Relaxed structures from a DFT study of the reaction H2O(g) + C2H5* → OH* + C2H6(g) (exchange with a surface group; the molecule's H atom bonds to the surface group's C atom, and the rest of the molecule stays on the surface) at a surface In atom on otherwise H-covered InN(0001)

They can include metastable forms and reference structures, such as a clean host or a free molecule. Learned potentials proposed many of the starting structures, and made any amorphous part.

A slab (B3C2F9H24In48N48O), relaxed in r2SCAN+rVV10 with the first 45 atoms held:
135
Lattice="12.2549 0 0 -6.1275 10.6131 0 0 0 27.5" pbc="T T F"
F 3.507 1.156 6
F 9.5 2.459 6
F -0.753 3.46 6
F -2.62 4.693 6
F 3.373 5.997 6
F 5.375 6.998 6
F 3.507 8.231 6
F -2.754 9.535 6
F -0.753 10.536 6
B 4.085 0 6.457
B -2.042 3.538 6.457
B 4.085 7.075 6.457
H 10.213 0 6.987
H 1.021 1.769 6.987
H 7.149 1.769 6.987
H 4.085 3.538 6.987
H 1.021 5.307 6.987
H 7.149 5.307 6.987
H -2.043 7.075 6.987
H -5.106 8.844 6.987
H 1.021 8.844 6.987
N 4.085 0 7.997
N 10.213 0 7.997
N 1.021 1.769 7.997
N 7.149 1.769 7.997
N -2.042 3.538 7.997
N 4.085 3.538 7.997
N 1.021 5.307 7.997
N 7.149 5.307 7.997
N -2.043 7.075 7.997
N 4.085 7.075 7.997
N -5.106 8.844 7.997
N 1.021 8.844 7.997
In 2.042 0 8.685
In 8.17 0 8.685
In -1.021 1.769 8.685
In 5.106 1.769 8.685
In 2.042 3.538 8.685
In 8.17 3.538 8.685
In -1.021 5.307 8.685
In 5.106 5.307 8.685
In -4.085 7.075 8.685
In 2.042 7.075 8.685
In -1.021 8.844 8.685
In 5.106 8.844 8.685
N 2.038 -0.001 10.845
N -1.019 1.768 10.848
N 5.106 1.772 10.848
N 2.044 3.537 10.827
N 8.166 3.543 10.848
N -1.02 5.313 10.848
N 5.109 5.301 10.841
N -4.085 7.075 10.829
N 2.038 7.076 10.845
N -1.021 8.84 10.846
N 5.112 8.846 10.844
N 2.042 10.61 10.825
In 1.025 1.77 11.548
In 7.151 1.768 11.539
In 1.023 5.304 11.546
In 4.087 7.072 11.547
In 1.02 8.844 11.549
In 4.084 10.61 11.542
In -2.042 3.541 11.553
In 4.084 3.542 11.553
In 7.144 5.313 11.556
In -2.046 7.078 11.553
In -5.103 8.843 11.552
In -2.044 10.611 11.554
N 1.029 1.775 13.697
N 7.16 1.761 13.684
N -2.041 3.544 13.741
N 4.077 3.543 13.699
N 1.03 5.294 13.69
N 7.138 5.324 13.705
N -2.053 7.081 13.705
N 4.09 7.067 13.717
N -5.097 8.835 13.699
N 1.023 8.851 13.697
N -2.046 10.61 13.736
N 4.076 10.605 13.686
In 8.172 -0.001 14.433
In 11.247 1.736 14.376
In 5.125 1.794 14.379
In 8.132 3.545 14.38
In -0.997 5.341 14.392
In 5.107 5.287 14.437
In 2.028 7.072 14.389
In -1.006 8.824 14.408
In 5.117 8.853 14.392
In -4.115 10.612 14.406
In 2.045 3.537 14.452
In 8.168 7.076 14.459
N 11.238 1.737 16.548
N 5.151 1.793 16.532
N 2.01 7.069 16.535
N 5.125 8.867 16.539
N 2.009 0.008 16.583
N 8.176 0 16.561
N 2.042 3.534 16.577
N 8.132 3.553 16.55
N -1 5.346 16.569
N 5.105 5.275 16.609
N -4.083 7.077 16.587
N -1.006 8.825 16.591
In 4.09 0.026 16.945
In -2.045 3.545 16.876
In 4.076 7.084 17.035
In 1.042 8.854 17.346
In 1.015 1.799 17.39
In 7.172 1.758 17.368
In 4.073 3.512 17.421
In 1.044 5.295 17.379
In 7.152 5.327 17.406
In -2.066 7.077 17.412
In 7.147 8.83 17.383
In 4.072 10.603 17.36
H 0.884 1.793 19.12
H 7.221 1.795 19.104
H 7.145 5.276 19.141
H 1.073 5.371 19.117
H -2.007 7.105 19.146
H 1.213 8.738 19.096
H 7.027 8.84 19.122
H 4.118 10.514 19.104
O 3.799 7.491 19.283
H 3.173 0.999 19.371
H 4.97 1.019 19.411
H 2.882 7.792 19.436
C 4.054 2.997 19.557
H 4.359 8.224 19.582
C 4.058 1.491 19.799
H 3.163 3.453 19.993
H 4.927 3.46 20.02
H 4.033 1.243 20.865

A slab (B3C2F9H24In48N48O), relaxed in r2SCAN+rVV10 with the first 45 atoms held:
135
Lattice="12.2549 0 0 -6.1275 10.6131 0 0 0 27.5" pbc="T T F"
F 3.507 1.156 6
F 9.5 2.459 6
F -0.753 3.46 6
F -2.62 4.693 6
F 3.373 5.997 6
F 5.375 6.998 6
F 3.507 8.231 6
F -2.754 9.535 6
F -0.753 10.536 6
B 4.085 0 6.457
B -2.042 3.538 6.457
B 4.085 7.075 6.457
H 10.213 0 6.987
H 1.021 1.769 6.987
H 7.149 1.769 6.987
H 4.085 3.538 6.987
H 1.021 5.307 6.987
H 7.149 5.307 6.987
H -2.043 7.075 6.987
H -5.106 8.844 6.987
H 1.021 8.844 6.987
N 4.085 0 7.997
N 10.213 0 7.997
N 1.021 1.769 7.997
N 7.149 1.769 7.997
N -2.042 3.538 7.997
N 4.085 3.538 7.997
N 1.021 5.307 7.997
N 7.149 5.307 7.997
N -2.043 7.075 7.997
N 4.085 7.075 7.997
N -5.106 8.844 7.997
N 1.021 8.844 7.997
In 2.042 0 8.685
In 8.17 0 8.685
In -1.021 1.769 8.685
In 5.106 1.769 8.685
In 2.042 3.538 8.685
In 8.17 3.538 8.685
In -1.021 5.307 8.685
In 5.106 5.307 8.685
In -4.085 7.075 8.685
In 2.042 7.075 8.685
In -1.021 8.844 8.685
In 5.106 8.844 8.685
N 2.038 -0.001 10.845
N -1.019 1.768 10.848
N 5.106 1.773 10.848
N 2.044 3.537 10.827
N 8.165 3.543 10.848
N -1.021 5.313 10.847
N 5.109 5.301 10.841
N -4.085 7.074 10.829
N 2.038 7.075 10.845
N -1.021 8.84 10.846
N 5.111 8.846 10.844
N 2.042 10.611 10.825
In 1.025 1.77 11.548
In 7.151 1.767 11.539
In 1.023 5.304 11.546
In 4.087 7.071 11.547
In 1.02 8.844 11.549
In 4.084 10.61 11.542
In -2.042 3.541 11.554
In 4.084 3.542 11.553
In 7.143 5.312 11.556
In -2.046 7.078 11.553
In -5.104 8.842 11.552
In -2.044 10.612 11.554
N 1.029 1.776 13.697
N 7.16 1.761 13.684
N -2.041 3.544 13.741
N 4.077 3.544 13.7
N 1.03 5.295 13.69
N 7.137 5.324 13.706
N -2.053 7.081 13.704
N 4.09 7.066 13.717
N -5.098 8.835 13.699
N 1.023 8.851 13.696
N -2.046 10.611 13.736
N 4.076 10.605 13.686
In 8.172 -0.001 14.433
In 11.247 1.736 14.377
In 5.125 1.794 14.38
In 8.132 3.545 14.38
In -0.997 5.342 14.393
In 5.106 5.287 14.439
In 2.028 7.072 14.389
In -1.006 8.824 14.406
In 5.117 8.853 14.393
In -4.116 10.612 14.405
In 2.045 3.537 14.453
In 8.168 7.076 14.458
N 11.238 1.737 16.549
N 5.151 1.793 16.532
N 8.132 3.554 16.55
N 2.01 7.07 16.535
N 5.125 8.866 16.54
N 2.008 0.008 16.581
N 8.176 0 16.561
N 2.042 3.534 16.577
N -1.001 5.347 16.571
N 5.104 5.276 16.612
N -4.083 7.078 16.586
N -1.007 8.825 16.588
In 4.089 0.025 16.942
In -2.045 3.545 16.876
In 4.074 7.085 17.039
In 1.04 8.855 17.344
In 1.016 1.799 17.39
In 7.172 1.758 17.368
In 4.073 3.511 17.424
In 1.044 5.295 17.38
In 7.153 5.327 17.406
In -2.067 7.079 17.413
In 7.147 8.829 17.383
In 4.073 10.604 17.359
H 0.887 1.788 19.12
H 7.223 1.798 19.104
H 7.155 5.282 19.142
H 1.074 5.374 19.118
H -2.009 7.109 19.146
H 1.211 8.742 19.095
H 7.026 8.837 19.122
H 4.117 10.51 19.105
H 3.197 0.973 19.33
O 3.776 7.503 19.283
H 4.991 1.028 19.438
H 2.855 7.799 19.424
C 4.032 2.988 19.557
H 4.325 8.246 19.58
C 4.057 1.48 19.794
H 3.124 3.427 19.976
H 4.887 3.463 20.041
H 3.992 1.224 20.856

A slab (B3C2F9H24In48N48O), relaxed in r2SCAN+rVV10 with the first 45 atoms held:
135
Lattice="12.2549 0 0 -6.1275 10.6131 0 0 0 27.5" pbc="T T F"
F 3.507 1.156 6
F 9.5 2.459 6
F -0.753 3.46 6
F -2.62 4.693 6
F 3.373 5.997 6
F 5.375 6.998 6
F 3.507 8.231 6
F -2.754 9.535 6
F -0.753 10.536 6
B 4.085 0 6.457
B -2.042 3.538 6.457
B 4.085 7.075 6.457
H 10.213 0 6.987
H 1.021 1.769 6.987
H 7.149 1.769 6.987
H 4.085 3.538 6.987
H 1.021 5.307 6.987
H 7.149 5.307 6.987
H -2.043 7.075 6.987
H -5.106 8.844 6.987
H 1.021 8.844 6.987
N 4.085 0 7.997
N 10.213 0 7.997
N 1.021 1.769 7.997
N 7.149 1.769 7.997
N -2.042 3.538 7.997
N 4.085 3.538 7.997
N 1.021 5.307 7.997
N 7.149 5.307 7.997
N -2.043 7.075 7.997
N 4.085 7.075 7.997
N -5.106 8.844 7.997
N 1.021 8.844 7.997
In 2.042 0 8.685
In 8.17 0 8.685
In -1.021 1.769 8.685
In 5.106 1.769 8.685
In 2.042 3.538 8.685
In 8.17 3.538 8.685
In -1.021 5.307 8.685
In 5.106 5.307 8.685
In -4.085 7.075 8.685
In 2.042 7.075 8.685
In -1.021 8.844 8.685
In 5.106 8.844 8.685
N 2.042 0.002 10.848
N 8.167 0 10.828
N -1.02 1.767 10.847
N 5.109 1.772 10.847
N 2.042 3.539 10.827
N 8.166 3.537 10.849
N -1.018 5.309 10.848
N 5.108 5.3 10.843
N -4.085 7.074 10.826
N 2.036 7.075 10.841
N -1.018 8.843 10.849
N 5.109 8.848 10.843
In 10.209 0 11.543
In 1.022 1.772 11.547
In 4.082 3.536 11.55
In 7.147 5.308 11.548
In -2.045 7.076 11.544
In 4.082 7.074 11.542
In -5.105 8.843 11.544
In 4.088 0.002 11.561
In 7.149 1.767 11.552
In -2.042 3.538 11.557
In 1.026 5.307 11.552
In 1.024 8.843 11.552
N 1.024 1.778 13.694
N 7.153 1.762 13.703
N -2.042 3.539 13.746
N 4.069 3.535 13.695
N 1.035 5.305 13.699
N 7.145 5.319 13.695
N -2.053 7.077 13.691
N 4.08 7.073 13.71
N -5.1 8.835 13.689
N 1.032 8.846 13.699
N 4.072 10.609 13.688
N 4.091 0.005 13.751
In 2.009 -0.001 14.386
In 11.246 1.732 14.39
In 5.123 1.808 14.411
In 8.134 3.545 14.389
In -0.998 5.34 14.389
In 5.103 5.289 14.398
In -4.085 7.077 14.44
In 2.031 7.075 14.422
In -0.999 8.813 14.393
In 5.114 8.855 14.385
In 2.044 10.609 14.446
In 2.039 3.538 14.455
N 5.107 5.269 16.546
N 5.129 8.868 16.529
N 2.012 0.003 16.561
N 11.241 1.73 16.567
N 5.134 1.805 16.596
N 2.03 3.531 16.576
N 8.136 3.55 16.571
N -1 5.346 16.56
N -4.08 7.077 16.568
N 2.024 7.075 16.585
N -1 8.807 16.566
N 2.046 10.607 16.57
In -2.033 3.544 16.884
In -2.035 10.612 16.892
In 4.1 7.076 17.034
In 7.139 5.33 17.343
In 7.179 1.744 17.396
In 1.028 1.789 17.394
In 4.06 3.547 17.433
In 1.038 5.29 17.401
In -2.063 7.075 17.4
In 7.153 8.832 17.358
In 1.038 8.856 17.404
In 4.07 10.59 17.373
H 0.966 1.698 19.125
H 7.274 1.795 19.125
H 0.968 5.309 19.133
H 6.936 5.419 19.094
H -2.056 7.067 19.133
H 7.076 8.836 19.104
H 1.001 8.859 19.137
H 4.142 10.45 19.109
O 4.625 7.118 19.278
H 5.389 6.528 19.429
C 3.801 3.653 19.613
H 4.921 7.998 19.559
H 2.794 3.257 19.766
H 3.744 4.718 19.857
H 4.877 1.873 20.28
H 5.815 3.348 20.398
C 4.808 2.941 20.503
H 4.527 3.03 21.558

A slab (B3F9H18In48N48O), relaxed in r2SCAN+rVV10 with the first 45 atoms held:
127
Lattice="12.2549 0 0 -6.1275 10.6131 0 0 0 27.5" pbc="T T F"
F 3.507 1.156 6
F 9.5 2.459 6
F -0.753 3.46 6
F -2.62 4.693 6
F 3.373 5.997 6
F 5.375 6.998 6
F 3.507 8.231 6
F -2.754 9.535 6
F -0.753 10.536 6
B 4.085 0 6.457
B -2.042 3.538 6.457
B 4.085 7.075 6.457
H 10.213 0 6.987
H 1.021 1.769 6.987
H 7.149 1.769 6.987
H 4.085 3.538 6.987
H 1.021 5.307 6.987
H 7.149 5.307 6.987
H -2.043 7.075 6.987
H -5.106 8.844 6.987
H 1.021 8.844 6.987
N 4.085 0 7.997
N 10.213 0 7.997
N 1.021 1.769 7.997
N 7.149 1.769 7.997
N -2.042 3.538 7.997
N 4.085 3.538 7.997
N 1.021 5.307 7.997
N 7.149 5.307 7.997
N -2.043 7.075 7.997
N 4.085 7.075 7.997
N -5.106 8.844 7.997
N 1.021 8.844 7.997
In 2.042 0 8.685
In 8.17 0 8.685
In -1.021 1.769 8.685
In 5.106 1.769 8.685
In 2.042 3.538 8.685
In 8.17 3.538 8.685
In -1.021 5.307 8.685
In 5.106 5.307 8.685
In -4.085 7.075 8.685
In 2.042 7.075 8.685
In -1.021 8.844 8.685
In 5.106 8.844 8.685
N 8.174 0 10.833
N 5.107 1.769 10.848
N 11.233 1.756 10.85
N 2.038 3.538 10.827
N 8.172 3.523 10.843
N -1.025 5.31 10.847
N 5.11 5.301 10.847
N -4.082 7.09 10.822
N 2.029 7.079 10.837
N -1.017 8.849 10.85
N 5.109 8.856 10.837
N -4.087 10.607 10.853
In 1.02 1.766 11.544
In 4.079 3.533 11.543
In 1.02 5.311 11.544
In 7.169 5.309 11.515
In -2.043 7.082 11.545
In 4.078 7.088 11.525
In 4.084 0.002 11.568
In 7.147 1.761 11.556
In -2.038 3.531 11.557
In 1.024 8.848 11.559
In 7.137 8.842 11.565
In 4.084 10.604 11.571
N 7.201 5.321 13.648
N 1.023 1.77 13.692
N 7.142 1.757 13.711
N -2.033 3.525 13.741
N 4.066 3.542 13.696
N 1.024 5.311 13.688
N -2.048 7.091 13.69
N 4.071 7.092 13.682
N 7.123 8.831 13.716
N 1.035 8.853 13.705
N 4.078 10.587 13.725
N 4.085 0.01 13.765
In 5.148 5.325 14.278
In 11.25 1.722 14.403
In 5.115 1.812 14.417
In 2.017 3.543 14.42
In 8.141 3.539 14.386
In -1.009 5.341 14.383
In -4.078 7.082 14.447
In 2.033 7.075 14.422
In -0.994 8.821 14.405
In -4.129 10.603 14.401
In 8.169 -0.001 14.47
In 5.093 8.826 14.477
N 5.244 5.309 16.383
N -1.016 5.343 16.546
N 8.161 0.012 16.596
N 11.264 1.71 16.579
N 5.091 1.849 16.645
N 2.009 3.545 16.562
N 8.156 3.519 16.554
N -4.062 7.089 16.569
N 2.011 7.067 16.568
N -0.997 8.836 16.576
N 5.079 8.789 16.65
N -4.137 10.602 16.571
In 4.068 0.008 16.912
In -2.021 3.525 16.885
In 4.061 3.705 17.138
In 4.073 6.939 17.146
In 1.037 1.776 17.406
In 7.175 1.765 17.427
In 1.017 5.312 17.406
In 7.189 5.324 17.354
In -2.057 7.083 17.403
In 7.144 8.803 17.418
In 1.046 8.852 17.403
In 4.06 10.579 17.426
O 3.79 5.316 18.64
H 1.113 1.803 19.139
H 0.828 5.258 19.133
H 7.116 5.262 19.082
H -1.998 7.086 19.132
H 1.036 8.806 19.137
H -5.069 8.868 19.149
H 10.22 0.036 19.158
H 7.098 1.83 19.157
H 3.18 5.319 19.387
